DFT results

- CdZrO$_3$ in Pnma, external pressure of 20 GPa: DD-RSH-CAM calculated lowest direct band-gap energy E$_{dir}$ 5.656 eV